Simulation summary

When rhombohedral N4TaUZr2 (R3m) is calculated with DFT-r2SCAN (remark: the magnetic order is undecided), the site magnetic moment (max.) is 1.52 μ_B, the μ0M is 0.00 T, the magnitude of the spin polarization at the Fermi level is 0.0 % and the energy gain of the FM state over the most stable alternative spin configuration is -3.5 meV per magnetic atom. When MgFe2O4 (Cmcm) is calculated with r²SCAN+U, the site magnetic moment (max.) is 3.90 μ_B, the μ0M is 0.00 T and the energy gain of the FM state over the most stable alternative spin configuration is -105 meV per magnetic atom. Measurements on MgFe2O4 (Fd-3m) find a saturation magnetisation of 0.145 T (298 K). Measurements on MgFe2O4 (spinel, Fd-3m) find an ordered moment of 2.48 μB (for Fe, Fe3+ on octahedral B site, 14 mol% Mg on A sites, neutron diffraction). When triclinic CaH2Mn2O8Sr3 (P1) is calculated with r²SCAN+rVV10, the site magnetic moment (max.) is 3.02 μ_B, the μ0M is 0.00 T and the energy gain of the FM state over the most stable alternative spin configuration is -31 meV per magnetic atom. We ran DFT-r2SCAN on tetragonal Al4FeInSc (P4/mmm) and found that its site magnetic moment (max.) is 1.65 μ_B, its μ0M is 0.00 T, its magnitude of the spin polarization at the Fermi level is 0.0 % and its energy gain of the FM state over the most stable alternative spin configuration is -112 meV per magnetic atom. When tetragonal AuCr (P4/mmm) is calculated with DFT-PBE, the site magnetic moment (max.) is 3.36 μ_B, the μ0M is 0.00 T, the magnitude of the spin polarization at the Fermi level is 0.0 % and the energy gain of the FM state over the most stable alternative spin configuration is -431 meV per magnetic atom. We ran DFT-r2SCAN on K2NaFeO2 (P4/nmm) and found that its site magnetic moment (max.) is 2.51 μ_B, its μ0M is 0.00 T and its energy gain of the FM state over the most stable alternative spin configuration is -15 meV per magnetic atom. When MnB2O4 (P21) is calculated with r²SCAN+U, the site magnetic moment (max.) is 4.19 μ_B, the μ0M is 0.00 T and the energy gain of the FM state over the most stable alternative spin configuration is -41 meV per magnetic atom. We ran DFT-PBE on monoclinic FeSe2Sn (P21/c) and found that its site magnetic moment (max.) is 1.73 μ_B, its μ0M is 0.00 T, its magnitude of the spin polarization at the Fermi level is 0.0 % and its energy gain of the FM state over the most stable alternative spin configuration is -54 meV per magnetic atom. We ran DFT-PBE on cubic Gd2MgZn (Fm-3m) and found that its site magnetic moment (max.) is 7.16 μ_B, its μ0M is 1.71 T, its magnitude of the spin polarization at the Fermi level is 3 % and its energy gain of the FM state over the most stable alternative spin configuration is 11 meV per magnetic atom. When Pu2C3-type gadolinium sesquicarbide is calculated with DFT-r2SCAN, the site magnetic moment (max.) is 7.02 μ_B, the μ0M is 0.00 T, the magnitude of the spin polarization at the Fermi level is 0.0 % and the energy gain of the FM state over the most stable alternative spin configuration is -50 meV per magnetic atom. When monoclinic Br3CrTeV (Pm) is calculated with r²SCAN+U+rVV10 (remark: the magnetic order is undecided), the site magnetic moment (max.) is 3.25 μ_B, the μ0M is 0.44 T and the energy gain of the FM state over the most stable alternative spin configuration is 0.9 meV per magnetic atom. When Fe3NiSb4 (P63/mmc) is calculated with DFT-r2SCAN, the site magnetic moment (max.) is 2.48 μ_B, the μ0M is 0.16 T, the magnitude of the spin polarization at the Fermi level is 6 % and the energy gain of the FM state over the most stable alternative spin configuration is -87 meV per magnetic atom. We ran r²SCAN+U on Rb2CoPdF6 (P4/mmm) and found that its site magnetic moment (max.) is 2.59 μ_B and its μ0M is 0.00 T. When cubic CrF6Rb2 (Fm-3m) is calculated with r²SCAN+U (remark: the magnetic order is undecided), the site magnetic moment (max.) is 1.63 μ_B, the μ0M is 0.15 T and the energy gain of the FM state over the most stable alternative spin configuration is 0.0 meV per magnetic atom. When monoclinic Cu3F12K3Mn (C2/c) is calculated with DFT-r2SCAN, the site magnetic moment (max.) is 3.24 μ_B, the μ0M is 0.00 T and the energy gain of the FM state over the most stable alternative spin configuration is -33 meV per magnetic atom. We ran DFT-r2SCAN on triclinic Cu9O8 (P-1) and found that its site magnetic moment (max.) is 0.59 μ_B and its μ0M is 0.00 T. When BiFeO3 (R3m) is calculated with r²SCAN+U, the site magnetic moment (max.) is 3.88 μ_B, the μ0M is 0.00 T and the energy gain of the FM state over the most stable alternative spin configuration is -228 meV per magnetic atom. In experiments on BiFeO3 (R3c), the ordered moment is 3.8 μB (for Fe, approximate) and the saturation magnetisation is 0.03213 T (298 K, weak ferromagnetism of thin film, fields up to 10 kOe, VSM). When orthorhombic CoTa3Te (Pmmn) is calculated with r²SCAN+rVV10, the site magnetic moment (max.) is 0.71 μ_B, the μ0M is 0.00 T, the magnitude of the spin polarization at the Fermi level is 0.0 % and the energy gain of the FM state over the most stable alternative spin configuration is -6.1 meV per magnetic atom. When MgMn2Ir4Zn (P4/mmm) is calculated with DFT-r2SCAN, the site magnetic moment (max.) is 3.56 μ_B, the μ0M is 0.00 T, the magnitude of the spin polarization at the Fermi level is 0.0 % and the energy gain of the FM state over the most stable alternative spin configuration is -151 meV per magnetic atom. When tetragonal Ho2NiPt7 (I4/mmm) is calculated with DFT-r2SCAN (remark: 4f moments left out; the magnetic order is undecided), the site magnetic moment (max.) is 1.07 μ_B, the μ0M is 0.12 T, the magnitude of the spin polarization at the Fermi level is 31 % and the energy gain of the FM state over the most stable alternative spin configuration is -1 meV per magnetic atom. When BaSrV2O6 (P4/mmm) is calculated with DFT-r2SCAN, the site magnetic moment (max.) is 0.83 μ_B, the μ0M is 0.20 T, the magnitude of the spin polarization at the Fermi level is 100 % and the energy gain of the FM state over the most stable alternative spin configuration is 10 meV per magnetic atom. We ran DFT-PBE on orthorhombic Al2EuRu (Cmcm) and found that its site magnetic moment (max.) is 6.61 μ_B, its μ0M is 0.00 T, its magnitude of the spin polarization at the Fermi level is 0.0 % and its energy gain of the FM state over the most stable alternative spin configuration is -5 meV per magnetic atom. We ran DFT-r2SCAN on trigonal GeIrO6Sr (P312) (remark: the magnetic order is undecided) and found that its site magnetic moment (max.) is 1.08 μ_B and its μ0M is 0.00 T. We ran DFT-r2SCAN on Tl-1201 (Ba2CuO5Tl) and found that its site magnetic moment (max.) is 0.21 μ_B, its μ0M is 0.03 T, its magnitude of the spin polarization at the Fermi level is 71 % and its energy gain of the FM state over the most stable alternative spin configuration is 1 meV per magnetic atom.